At the SevenNet-l3i5+D3(BJ) (machine-learned potential) level, Br5K2Na3 [C2/m, #12] shows an enthalpy of formation of -1.8 eV atom⁻¹.

At the r²SCAN+D3(BJ) level, Mo3S3SeTe2 [Cm, #8] shows an electron effective mass m* of 0.76 m_e.